First-principles data

Crystal; Symmetry; System; Functional; Remark; Result
orthorhombic SnHg2Cu4GeTe8; Amm2; -; revM06; -; calculated Eg 1.71 eV
orthorhombic Ni2ZrHfGe2; Pmn21; -; r2SCAN; -; ΔEf -0.81 eV per atom
Ba2RuBiO6; Fm-3m; -; MVS; not the ground state; me* 1.67 m_e
tetragonal Ni8AuPdV2; P-4m2; -; MACE-MPA-0 (machine-learned potential); -; cell volume per atom 12.3 Å³ per atom
Hg2MgSeTe2; P3m1; on the lattice of Hg2CdSeTe2; PET-MAD-S 1.6 (machine-learned potential); -; "polycrystalline shear modulus in the Voigt-Reuss-Hill approximation 12.68 GPa; VRH Young's modulus 34.12 GPa; elastic stiffness constant C11 58.34 GPa; elastic stiffness constant C12 28.72 GPa; elastic stiffness constant C13 23.42 GPa; elastic stiffness constant C33 64.45 GPa"
NiCu5Al4; P3m1; -; HISS; doubtful; cell volume per atom 13.4 Å³ per atom
trigonal ZnCoBa2O2S2; P3m1; +1.2% isotropic strain within the (0001) plane; HSEsol; -; max. atomic spin moment ms 2.590 μ_B
triclinic NiCu2Co2; P-1; P-1 ordered phase, 61% dissimilar pairs; r2SCAN; -; ΔEf 0.09 eV per atom
monoclinic NiCo3Ge4; Pm; -; r2SCAN; -; N(E) within ~0.2 eV of EF 0.427 states/eV per atom
orthorhombic MoMg3N3; Cmcm; -; PET-OMAD-S (machine-learned potential); -; K0 123 GPa
trigonal Sn2In2Au5; P-3m1; under 1 GPa; BEEF-vdW; -; calculated Eg 0.00 eV
rhombohedral BaLi4As2; R-3m; -; WC; -; reciprocal of the direction-averaged inverse hole effective mass 0.372 m_e
rhombohedral FeCaSb2O6; R3; -; PET-OMat-S (machine-learned potential); -; wavenumber of the lowest-lying optical phonon at the Brillouin zone centre (negative if imaginary) 130.5 1/cm
4Hc-tantalum diselenide; P63mc; -; r2SCAN+rVV10; -; N(E) within ~0.4 eV of EF 0.634 states/eV per atom
tetragonal Ni2PdTa; P4/mmm; -; r2SCAN; -; cell volume per atom 13.2 Å³ per atom
Cs3SF; Pm-3m; -; HSE06; -; "calculated minimum direct band gap 2.926 eV; optical transition energy (median) 7.492 eV"